Calculated properties

CHOH on Cp-precovered Rh(111) (1.9 Cp/nm²), simulation cell of 1.57 nm² in the surface plane by r2SCAN+rVV10//rev-vdW-DF2 (remark: the same calculation in rev-vdW-DF2 missed its lab check on clean surfaces; the slab's lower magnetic state isn't used; the clean surface's cell may differ in width) -> adsorption energy relative to that on the clean surface (positive = destabilized) 0.03 eV
CH3CH2O on Ru(0001) with 3.1 Me-amd nm⁻² preadsorbed, 1.59 nm² cell, Me-amd: N,N'-dimethylacetamidinate by r2SCAN+rVV10//rev-vdW-DF2 (remark: the same calculation in rev-vdW-DF2 missed its lab check on clean surfaces; the clean surface's cell may differ in width) -> adsorption energy relative to that on the clean surface (positive = destabilized) 0.89 eV
CH2C(CH2)NC adsorbate on delta-Ni2Si(100) indexed with b < a < c, Ni termination, precovered with SiCl at 8.6 nm⁻², simulation cell of 1.05 nm² in the surface plane by RPBE//rev-vdW-DF2 (remark: the same calculation in rev-vdW-DF2 missed its lab check on clean surfaces; the layer has a lower arrangement that the search missed; it binds differently on the clean surface) -> adsorption energy relative to that on the clean surface (positive = destabilized) 2.73 eV
HCOOH adsorbed on the (211) face of iridium after preadsorption of 1.6 C5H4CH3 groups per nm², simulation cell of 1.82 nm² in the surface plane by optB88-vdW//rev-vdW-DF2 (remark: the same calculation in rev-vdW-DF2 missed its lab check on clean surfaces; the clean surface's cell may differ in width) -> adsorption energy relative to that on the clean surface (positive = destabilized) 0.01 eV